{"formula": "Cu₂PdSn intermetallic", "sg": "Pmmn, no. 59", "xc": "r²SCAN", "electrons per atom (filled shells, Cu 3d)": 9.8, "band centre from the Fermi level (filled shells, Cu 3d) [eV]": -3.08, "electrons per atom (filled shells, Pd 4d)": 9.4, "band centre from the Fermi level (filled shells, Pd 4d) [eV]": -3.42, "electrons per atom (filled shells, Sn 5s)": 1.5, "band centre from the Fermi level (filled shells, Sn 5s) [eV]": -8.17}
{"formula": "Ca2NiRhSn4", "sg": "Amm2", "xc": "r²SCAN", "electrons per atom (filled shells, Ni 3d)": 9.0, "band centre from the Fermi level (filled shells, Ni 3d) [eV]": -1.90, "electrons per atom (filled shells, Rh 4d)": 8.6, "band centre from the Fermi level (filled shells, Rh 4d) [eV]": -2.55, "electrons per atom (filled shells, Sn 5s)": 1.5, "band centre from the Fermi level (filled shells, Sn 5s) [eV]": -7.64}